dissociative electron attachment to gas-phase AlH2(NiPr2) yielding AlH(NiPr2)⁻ + H
functional: CCSD(T)//ωB97X-D3(BJ)
remark: not checked against measurements
thermochemical threshold energy at 0 K: 2.46 eV

gas-phase dissociative electron attachment e⁻ + CrO2(OH)(OtBu) → CrO2(OH)⁻ + OtBu
functional: r2SCAN-D4//ωB97X-D3(BJ)
remark: not checked against measurements; the double hybrid and the other functionals disagree
thermochemical threshold energy at 0 K: 1.21 eV

gas-phase dissociative ionization e⁻ + InMe2(SMe) → InMe2 + SMe⁺ (rearranged) + 2 e⁻
functional: r2SCAN-D4//ωB97X-D3(BJ)
remark: not checked against measurements
thermochemical threshold energy at 0 K: 10.98 eV

gas-phase ion-pair formation e⁻ + Y(NH2)(NMe2)2 → Y(NH2)(NMe2)⁺ + NMe2⁻ + e⁻
functional: r2SCAN-D4//ωB97X-D3(BJ)
remark: not checked against measurements
thermochemical threshold energy at 0 K: 8.18 eV

gas-phase dissociative ionization e⁻ + YCl2(NEt2) → YCl(NEt2)⁺ (rearranged) + Cl + 2 e⁻
functional: r2SCAN-D4//ωB97X-D3(BJ)
remark: not checked against measurements
thermochemical threshold energy at 0 K: 10.81 eV

gas-phase dissociative electron attachment e⁻ + SiCl3(OiPr) → SiCl3 + OiPr⁻
functional: CCSD(T)//ωB97X-D3(BJ)
remark: not checked against measurements
thermochemical threshold energy at 0 K: 3.41 eV

electron-induced loss of a singly charged chlorine cation from gas-phase Ge(GeH3)Cl3 leaving neutral Ge(GeH3)Cl2 and 2 free electrons
functional: CCSD(T)//ωB97X-D3(BJ)
remark: not checked against measurements
thermochemical threshold energy at 0 K: 16.79 eV

gas-phase dissociative electron attachment e⁻ + Pt(CO)2(NCMe) → Pt(CO)(NCMe)⁻ (rearranged) + CO, NCMe: acetonitrile
functional: B2GP-PLYP-D3(BJ)//ωB97X-D3(BJ)
remark: not checked against measurements
thermochemical threshold energy at 0 K: 0.22 eV

gas-phase ion-pair formation e⁻ + Mg(EtCp)F → Mg(EtCp)⁺ + F⁻ + e⁻
functional: r2SCAN-D4//ωB97X-D3(BJ)
remark: not checked against measurements
thermochemical threshold energy at 0 K: 9.15 eV

electron-impact ionization of gaseous BCl3(py) releasing the atomic ion Cl⁺ and leaving neutral BCl2(py), with 2 outgoing electrons, py: pyridine
functional: CCSD(T)//ωB97X-D3(BJ)
remark: not checked against measurements
thermochemical threshold energy at 0 K: 16.63 eV

the gas-phase ion-pair formation e⁻ + VCp(OH) → VCp⁺ + OH⁻ + e⁻
functional: CCSD(T)//ωB97X-D3(BJ)
remark: not checked against measurements
thermochemical threshold energy at 0 K: 9.46 eV

reaction TiCl4(PH3)(g) + e⁻ → TiCl3(PH3)⁺(g) + Cl(g) + 2e⁻
functional: CCSD(T)//ωB97X-D3(BJ)
remark: not checked against measurements; some of this molecule's thresholds have a large triples correction
thermochemical threshold energy at 0 K: 10.75 eV

gas-phase dissociative ionization e⁻ + MoCl2(NCMe)2 → MoCl(NCMe)2 + Cl⁺ + 2 e⁻, NCMe: acetonitrile
functional: B2GP-PLYP-D3(BJ)//ωB97X-D3(BJ)
remark: not checked against measurements
thermochemical threshold energy at 0 K: 15.71 eV

gas-phase dissociative electron attachment e⁻ + Sc(NH2)(NEtMe)2 → Sc(NH2)(NEtMe)⁻ + NEtMe
functional: r2SCAN-D4//ωB97X-D3(BJ)
remark: not checked against measurements
thermochemical threshold energy at 0 K: 3.08 eV

gas-phase ion-pair formation e⁻ + BMe2(NC4H8) → BMe(NC4H8)⁺ + CH3⁻ + e⁻, ligand: pyrrolidino
functional: B2GP-PLYP-D3(BJ)//ωB97X-D3(BJ)
remark: not checked against measurements
thermochemical threshold energy at 0 K: 9.77 eV

gas-phase dissociative ionization e⁻ + SiCl3(NEtMe) → SiCl2(NEtMe)⁺ + Cl + 2 e⁻
functional: CCSD(T)//ωB97X-D3(BJ)
remark: not checked against measurements
thermochemical threshold energy at 0 K: 11.28 eV